DFT results

Zn-doped Σ5 (310)[001] symmetric tilt grain boundary of bcc W, solute concentration at the boundary of 1 atom/0.79 nm² by r²SCAN (remark: not checked against measurements) → energy change on moving the solute from a substitutional site in bulk W to its most stable site on either fracture surface -2.51 eV